orthorhombic In₂CuAg (space group Amm2) | optB88-vdW | N(E) within ~0.2 eV of EF 0.302 states/eV per atom
trigonal W₃Ta₂Hf (space group P3̄m1), on the lattice of TiTa2W3 | WC | N(E) within ~0.2 eV of EF 0.943 states/eV per atom
tetragonal Au₂CaSi₂ (space group I4/mmm) | LDA | N(E) within ~0.2 eV of EF 0.275 states/eV per atom
hexagonal GaSc₃O (space group P6₃/mmc) | HISS | N(E) within ~0.2 eV of EF 0.756 states/eV per atom
Mg2Ga (space group P4/nmm), on the lattice of Mg2Si | HSE06 | N(E) within ~0.2 eV of EF 0.341 states/eV per atom
C54-TiSi₂, -1.2% uniaxial strain along [100] | LDA | N(E) within ~0.2 eV of EF 0.377 states/eV per atom
hexagonal Ag₃Pd₂Mg (space group P6/mmm) | r²SCAN | N(E) within ~0.2 eV of EF 0.281 states/eV per atom
orthorhombic Ni₂V (space group Cmcm) | BLYP | N(E) within ~0.2 eV of EF 0.793 states/eV per atom | spin polarization around the Fermi energy 8.66 % | largest local spin magnetic moment μ_spin 0.400 Bohr magnetons
CrB-type CaSi (space group Cmcm), -3% uniaxial strain along [100] | PBEsol+D3 | N(E) within ~0.2 eV of EF 0.482 states/eV per atom | mean magnitude of the group velocity on the Fermi surface 3.947 10⁵ m/s | elastic strain energy 5.944 meV atom⁻¹ | axial stress under uniaxial loading (tensile positive) -2.690 GPa
rhombohedral RhKF₆ (space group R3̄) | mBEEF | N(E) within ~0.2 eV of EF 0.673 states/eV per atom | spin polarization around the Fermi energy -100 % | largest local spin magnetic moment μ_spin 1.218 Bohr magnetons
Sc5Co4Ni (space group P4/mmm) | GGA-PBEsol | N(E) within ~0.2 eV of EF 0.576 states/eV per atom | spin polarization around the Fermi energy 6.01 % | largest local spin magnetic moment μ_spin 0.168 Bohr magnetons
rhombohedral ordered In₀.₅Al₀.₅Y₂Zn (space group R3̄m) | r2SCAN+D3(BJ) | N(E) within ~0.2 eV of EF 0.555 states/eV per atom
rhombohedral ordered VS₀.₅Se₀.₅Te (space group R3m), on the lattice of Zr2SSeTe2 | HLE17 | N(E) within ~0.2 eV of EF 0.753 states/eV per atom | spin polarization around the Fermi energy 53.66 % | largest local spin magnetic moment μ_spin 2.389 Bohr magnetons
TiNi4 (space group I4/m) | LDA | N(E) within ~0.2 eV of EF 1.279 states/eV per atom
tetragonal Zn₃AuPd₂ (space group P4/mmm), +0.5% biaxial strain in the (001) plane | optB86b-vdW | N(E) within ~0.2 eV of EF 0.305 states/eV per atom | elastic strain energy 0.131 meV atom⁻¹ | average in-plane normal stress (+ tensile, − compressive) 0.228 GPa
Ti2ZnGe3 (space group Amm2), -1% biaxial strain in the (100) plane | r2SCAN+SOC | N(E) within ~0.2 eV of EF 0.471 states/eV per atom | elastic strain energy 2.013 meV atom⁻¹ | average in-plane normal stress (+ tensile, − compressive) -2.112 GPa